First-principles data

We ran r²SCAN-L on W substituting for Cr in MoCr2 (Fd-3m) (1 in 16) and found that its substitution energy E_sub is 0.5 eV.
We ran DFT-LDA on the (010) surface of La3Ni4Ga2 (C2/m) (6.3 Å film) and found that its density of states within about 0.2 eV of the Fermi energy is 0.836 states/eV per atom.
We ran DFT (PBEsol) on a (110)-oriented surface of Pt3Ag5 (P4/mmm, no. 123) (9.9 Å thick film) and found that its density of states within about 0.2 eV of the Fermi energy is 0.694 states/eV per atom.
We ran DFT (PBEsol) on Mg5Zn (Pmmm) and found that its density of states within about 0.4 eV of the Fermi energy is 0.392 states/eV per atom.
When AgAuCu4I4Br4 (Imm2, no. 44) is calculated with MS-PBEl, the density of states within about 0.4 eV of the Fermi energy is 0.804 states/eV per atom.
We ran r²SCAN+SOC on a Pt-on-Au substitution in Sc3NiAu2 (P4/mmm, no. 123) (1/8 substitution) and found that its substitution energy E_sub is -0.8 eV.
When a (010)-oriented surface of Mg3Au2Zn4 (C2/m, no. 12) (6.4 Å thick film) is calculated with r2SCAN meta-GGA, the density of states within about 0.2 eV of the Fermi energy is 0.390 states/eV per atom.
We ran HISS+SOC on a (100)-oriented surface of MgHgTe2 (Pmn21, no. 31) (11.5 Å thick film) and found that its ionization potential is 5.8 eV.
When W3S5Te (Cm, no. 8) is calculated with DFT-LDA, the theoretical band gap is 0.9 eV.
When a (11-20)-oriented surface of Ba2SnTe3 (P-3m1, no. 164) (7.1 Å thick film) is calculated with DFT-LDA, the theoretical band gap is 0.6 eV.
We ran DFT (PBEsol) on a Hf-on-Y substitution in Y2AgNi3Ge4 (C222, no. 21) (1/6 substitution) and found that its density of states within about 0.4 eV of the Fermi energy is 0.455 states/eV per atom.
When a (10-10)-oriented surface of InSbTe2 (R-3m, no. 166) (5.1 Å thick film) is calculated with r2SCAN meta-GGA, the workfunction is 4.5 eV.
We ran HSE06 hybrid DFT on a neutral Ag antisite on the Mn site in MgAg2MnO4 (P2/m, no. 10) (32-atom simulation cell, with respect to the elemental phases) (remark: doubtful: it includes the strain energy of another functional's geometry) and found that its formation energy E_f is 7.0 eV.
When a thin (110)-oriented layer of TaNbCrRu (approximately 11 Å thick, with Ti on the outermost Cr sites) is calculated with HSE06 hybrid DFT, the density of states within about 0.2 eV of the Fermi energy is 0.532 states/eV per atom.
When a sheet of VSn2PtS8 (Cm) (1 layer) is calculated with DFT-LDA, the net spin moment is 0.1 Bohr magnetons per atom.
When a (11-20)-oriented surface of PdNi5 (P-6m2, no. 187) (7.6 Å thick film) is calculated with HISS, the density of states within about 0.2 eV of the Fermi energy is 0.196 states/eV per atom, the near-EF spin polarization is -1.27 % and the highest spin magnetic moment among all atomic sites is 1.018 μ_B.
We ran DFT-LDA on a neutral missing Ir atom in Ta2IrAl3 (P63/mmc, no. 194) (cell size N_atoms = 36) and found that its density of states within about 0.4 eV of the Fermi energy is 0.565 states/eV per atom.
When CrMnSe4 (P2/m, no. 10) is calculated with optB86b-vdW, the density of states within about 0.2 eV of the Fermi energy is 0.387 states/eV per atom, the near-EF spin polarization is 59.81 % and the highest spin magnetic moment among all atomic sites is 2.999 μ_B.
We ran r2SCAN meta-GGA on Y2Rh2In (Immm) and found that its density of states within about 0.2 eV of the Fermi energy is 0.582 states/eV per atom.
When a (100)-oriented surface of HfAu5 (C2/m, no. 12) (13.2 Å thick film) is calculated with DFT (PBEsol), the surface energy per unit area is 1.3 J m⁻².
When the (110) surface of Ga2V2O7 (C2/m) (9.7 Å film) is calculated with r2SCAN meta-GGA, the ionization potential is 4.7 eV.
When La2Au3Cu (Pmm2, no. 25) is calculated with r2SCAN meta-GGA, the density of states within about 0.4 eV of the Fermi energy is 0.667 states/eV per atom.
When a (010)-oriented surface of Ba2CuZn (Amm2, no. 38) (14.0 Å thick film) is calculated with r2SCAN meta-GGA, the workfunction is 2.6 eV.
When PbGe4S2Te3 (Cm, no. 8) is calculated with r2SCAN meta-GGA, the lattice parameter a is 7.784 Å, the cell length b is 4.104 Å, the c-axis length is 16.76 Å, the crystal density is 5.893 g/cm³, the average distance from each atom to its closest neighbor is 2.678 Å and the average distance d_avg from S to the 3 nearest atoms is 2.584 Å.